DFT results

| formula | symmetry | system | theory | remark | result |
|---|---|---|---|---|---|
| a-SiO2 with OH coverage of 4.1 nm⁻² | - | C atom (in C3H8ClOSi; bonded to 3 H and C) of the adsorbed product of the step O-Si(nPr)Cl2* + H2O → O-Si(nPr)Cl(OH)* + HCl (earlier: Si(nPr)Cl3 binds at O-H and loses Cl as HCl), coverage 0.69 per nm² | PBEsol ΔSCF on r2SCAN+rVV10 geometries | its lab check passed, but had no case like this; one small patch, and a learned potential made the glass; the surface is metastable, as it has a lower form; the product may have lower forms | C 1s XPS binding energy referred to the vacuum level of the surface before adsorption and calibrated to a single measured peak 290.11 eV |
| hexagonal GaN | - | Au_Ga, net spin 1 μB at charge -1 and 0 μB at charge -2 | DD-r2SCAN | such barriers missed their lab check, and real ones can be far lower | electron capture barrier E_b (classical, CCD, initial charge state q = -1) 0.28 eV; E_b (Marcus), electron capture, q = -1 0.27 eV; E_b (Marcus), hole capture, q = -2 1.88 eV |
| surface reaction COOH_ads → CO_ads + OH_ads on tetragonal WSi2(112), Si termination | - | - | RPBE//rev-vdW-DF2 | - | activation barrier relative to the adsorbed reactant 0.62 eV |
| amorphous InGaZnO4 (cooled at 270 K/ps) | - | In atom (bonded to 4 O; to 5 O without the defect; 3.07 Å from the defect) at an O vacancy (charge +2; the missing O was bonded to 1 In and 2 Zn; nearest metals Zn at 2.6 Å, Zn at 2.7 Å, In at 3.1 Å, Zn at 3.5 Å and Ga at 3.6 Å) | r2SCAN meta-GGA | not checked against measurements; a learned potential made the glass; includes a lasting rearrangement of the glass; without the cell's charged background, about 0.2 eV higher per unit of positive charge; with the core hole its sign may differ | In 1s binding energy shift without final-state effects, relative to the In average in the defect-free film 0.41 eV; initial-state contribution to the In 1s binding energy shift, referenced to the same atom with no defect present 0.55 eV |
| Si(100)-(2×1):H with one H bonded to each Si of every dimer | - | band of the symmetric Si-O stretch of O bonded to C and Si (mixed with the Si-C stretch of CH2 bonded to C and Si; one mode per cell) at the reacting site after the step Si-H* + Si(nPr)(OMe)3 → Si-Si(nPr)(OMe)2* + MeOH, 1.2 nm² cell | DFT (PBEsol) | not checked against measurements; the product may have lower forms; rough, from few k-points | infrared band strength per cell, summed over the two in-plane axes 82 km/mol |
| *NH3 → *NH2 + *H over Ru(10-15) | - | - | rev-vdW-DF2 | - | stretched N-H bond length in the TS geometry (bond breaking) 1.43 Å; magnitude of the imaginary vibrational wavenumber at the saddle point, slab kept rigid 1167 1/cm; q_Bader(ads) at the TS -0.13 e; zero-point vibrational energy correction to the forward reaction barrier -0.17 eV |
| CN-precovered Mo(110) (4.5 CN per nm²) with adsorbed Mo(C6H6) | - | 1.12 nm² cell | rev-vdW-DF2 | this method missed its lab check on clean surfaces; the layer rearranges into a higher form than its reference, and a lower one may exist; it binds differently on the clean surface | adsorption energy penalty vs. the clean surface (positive = weaker binding) -0.36 eV |
| α-Al2O3 | R-3c | Ca on Al's site, charge -1, atom: O with 3 Al at 1.79 to 1.91 Å and 1 Ca at 2.08 Å, 2.1 Å from the defect | r2SCAN ΔSCF | such values missed their lab check | O 1s binding energy shift with respect to the pristine bulk -1.09 eV; initial-state O 1s binding-energy shift with respect to the pristine crystal -1.19 eV; final-state contribution to the O 1s core-level shift relative to the perfect crystal 0.10 eV |
| tetragonal GeO2 | - | V_Ge, charge -2, spin 1, about Ci symmetry, nucleus: O with 2 Ge at 1.90 Å, with the most spin, mean of 2 alike | DD-PBE0 on HSE06 geometries | the sign means little, as η is near 1 | ¹⁷O nuclear quadrupole coupling e²Qq/h -13.4 MHz |
| Y,Ge-codoped polar orthorhombic (Pca2_1) ZrO2 with Y on 6.25% and Ge on 3.12% of the cation sites and compensating vacancies on 1.56% of the O sites | - | stress-free, one quasi-random Zr29Y2GeO63 cell, lowest unconstrained path found for polarization reversal in 32 formula units | r2SCAN meta-GGA | not checked against measurements | polarisation switching barrier 24.9 meV per formula unit |
| polar orthorhombic (Pca21) HfO2 | - | stress-free, lowest unconstrained path found for polarization reversal in 32 formula units | r2SCAN meta-GGA | not checked against measurements | polarisation switching barrier 65.4 meV per formula unit |
| Fe on Mo's site in free-standing monolayer 2H-MoS2 | - | - | HSE06 hybrid DFT | such values missed their lab check | ε(+2/+1) − E_v -0.55 eV; E_c − ε(+2/+1) 2.78 eV; (+2/+1) charge transition level relative to the vacuum level -6.93 eV; ε(+1/0) − E_v 0.50 eV; E_c − ε(+1/0) 1.72 eV; (+1/0) charge transition level relative to the vacuum level -5.87 eV |
| bare W(110) surface | - | reaction HfCp(NMe2)3 → Hf(C5H5)(NMe2)2* + NMe2* (HfCp(NMe2)3 = (cyclopentadienyl)tris(dimethylamido)hafnium) at a full inhibitor layer of isopropanol (bound by iPrOH → C3H7O* + ½ H2; 4.0 per nm²), 1.48 nm² cell, gas at 10 Pa | transition-state theory on rev-vdW-DF2//r2SCAN+rVV10 | not checked against measurements; a product has no bond to the surface, and might desorb; the product can fall back, so it assumes a further step that takes 1 s; with estimated vibrations | base-10 logarithm of the per-site net rate in s⁻¹ at 150 °C, assuming no competing reactions -37.9; base-10 logarithm of the per-site net rate in s⁻¹ at 250 °C, assuming no competing reactions -32.1; base-10 logarithm of the per-site net rate in s⁻¹ at 350 °C, assuming no competing reactions -29.7 |
| magnesium- and silicon-codoped wurtzite AlN, with 25% and 25% of cation sites occupied, respectively | - | stress-free, one quasi-random Al24Mg12Si12N48 cell | r2SCAN meta-GGA | - | static dielectric constant perpendicular to c at fixed strain 8.28; clamped static relative permittivity along the c axis 9.47 |
| beta-Si3N4 | P63/m | H on N's site, 2c (on the threefold axis) N site, charge +2, no free-carrier scattering, averaged over directions | r2SCAN + T-matrix and Boltzmann transport | this method missed its lab check on dopants that give free carriers; the defect's scattering is probably a little low; this method makes the pure crystal's conductivity far too high; a defect's relative effect may be much too large; rough, as a distortion around the defect is nearly unstable | defect density required to reduce the lattice thermal conductivity by 10% at 300 K 6e+18 cm^-3; defect density required to reduce the lattice thermal conductivity by 50% at 300 K 9.3e+19 cm^-3 |
| amorphous In-Zn oxide (In:Zn = 1:1) | - | O atom (bonded to 1 In and 3 Zn; 3.87 Å from the defect) at interstitial H (charge -1; as H on metal; nearest metals In at 1.8 Å, Zn at 1.9 Å, In at 2.5 Å, In at 2.8 Å and Zn at 2.8 Å) | r2SCAN meta-GGA | not checked against measurements; a learned potential made the glass; usually not the lowest form at this charge; without the cell's charged background, about 0.2 eV higher per unit of positive charge; with the core hole its sign may differ | O 1s binding energy shift without final-state effects, relative to the O average in the defect-free film -0.18 eV; initial-state contribution to the O 1s binding energy shift, referenced to the same atom with no defect present 0.03 eV |